Calculated properties

Crystal  Symmetry  Functional  Result
MgGaSn  I4mm  r2SCAN meta-GGA  elastic constant C11 71.8 GPa; elastic constant C12 44.2 GPa; elastic constant C13 36.9 GPa; elastic constant C33 82.4 GPa; elastic constant C44 5.3 GPa; elastic constant C66 2.6 GPa
triclinic Rb2LiNbS4  P-1  r²SCAN+rVV10 shifted to the HSE06 gap  static index of refraction (electronic only) 2.12; high-frequency dielectric constant 4.49; refractive index n (λ = 589 nm) 2.25; Δn (long-wavelength limit) 0.047; optical anisotropy Δn (589 nm) 0.053; Abbe number (ν_d) 10
monoclinic Ta2Ru2SbAs  Pm  r2SCAN meta-GGA  Sb 5p electron count per atom (filled states) 3.5; Sb 5p-band center vs. VBM (occupied states) -3.86 eV; As 4s electron count per atom (filled states) 1.5; As 4s-band center vs. VBM (occupied states) -11.71 eV; As 4p electron count per atom (filled states) 3.6; As 4p-band center vs. VBM (occupied states) -3.96 eV
tetragonal Y5Ni2Cu  I4/mcm  r2SCAN meta-GGA  ε″ (interband, 0.5 eV) 78; ε″ (interband, 0.75 eV) 54; ε″ (interband, 1 eV) 42; ε″ (interband, 1.25 eV) 31; ε″ (interband, 1.5 eV) 24; ε″ (interband, 2 eV) 16
cubic Fe15Co  Pm-3m  r2SCAN meta-GGA  ħω_p 6.24 eV; RMS Fermi velocity 4.91 ×10⁵ m/s; product of electrical resistivity ρ and carrier mean free path λ 8.18 ×10⁻¹⁶ Ω m²; spin polarization of the current 50 %
monoclinic MgTiSiO5  Cc  r2SCAN meta-GGA  energy above the convex hull 62 meV/atom; E_coh per atom 6.26 eV atom⁻¹; crystal density 3.37 g cm⁻³
CsZnPO4  Pnma  r²SCAN shifted to the HSE06 gap  direct absorption onset at α = 1 μm⁻¹ 6.87 eV; calculated absorption onset energy minus bandgap 0.89 eV; direct absorption onset at α = 10 μm⁻¹ 7.61 eV; α at 589 nm (direct transitions only) 0.00 per μm; photovoltaic efficiency limit of a 0.5 μm film from direct optical transitions 0.0 %
LaMnAgSi2  I-4m2  r2SCAN meta-GGA  reflectivity for light of wavelength 450 nm 49 %; reflectivity for light of wavelength 550 nm 47 %; reflectivity for light of wavelength 633 nm 48 %; reflectivity for light of wavelength 650 nm 48 %
monoclinic Mg7Ag3  C2/m  r2SCAN meta-GGA  average partial charge on magnesium by Bader partitioning 1.36 e; average partial charge on silver by Bader partitioning -3.17 e
tetragonal La2NiGa8  P4/mmm  r2SCAN meta-GGA  bare conduction-electron plasma energy E_p 4.66 eV; smallest principal value of unscreened ħω_p 3.14 eV; energy of the lowest plasmon mode 13.83 eV; localized surface plasmon resonance quality factor −ε_1/ε_2 at 633 nm 0.34; solar absorptance of an opaque sample 31 %; T_lum (film thickness 10 nm) 16 %
tetragonal NbCr2Ni9  P4/mmm  r2SCAN meta-GGA  ε″ (interband, 0.5 eV) 90; ε″ (interband, 0.75 eV) 62; ε″ (interband, 1 eV) 46; ε″ (interband, 1.25 eV) 38; ε″ (interband, 1.5 eV) 41; ε″ (interband, 2 eV) 40
triclinic C11H9FN2O2  P-1  r²SCAN+rVV10  elastic constant C44 7.5 GPa; elastic constant C55 10.9 GPa; elastic constant C66 11.4 GPa; elastic constant C14 0.2 GPa; elastic constant C15 -2.3 GPa; elastic constant C16 -4.8 GPa
tetragonal SrIr2Ga2B  P4/mmm  r2SCAN meta-GGA  volume-normalised absorption cross-section of a small spherical particle in water over 400–700 nm 13 μm²/μm³; volume-normalised absorption cross-section of a small spherical particle in water over 700–1350 nm 6.2 μm²/μm³
tetragonal TaCr3Pt12  P4/mmm  r2SCAN meta-GGA  ħω_p 3.69 eV; RMS Fermi velocity 2.72 ×10⁵ m/s; product of electrical resistivity ρ and carrier mean free path λ 11.8 ×10⁻¹⁶ Ω m²; lowest plasma frequency ω_p 3.00 eV; largest intraband plasma frequency 3.99 eV; ρ_0λ along the best axis 10.1 ×10⁻¹⁶ Ω m²
tetragonal NaCu2AcF8  I422  r2SCAN meta-GGA  energy above the convex hull 32 meV/atom; E_coh per atom 4.54 eV atom⁻¹; crystal density 5.26 g cm⁻³; SOC-corrected formation energy -2.916 eV atom⁻¹
trigonal PtAg2  P-3m1  r2SCAN meta-GGA  electric field gradient V_zz at Ag -3.41 ×10²¹ V/m²; Ag-site field-gradient asymmetry parameter 0.00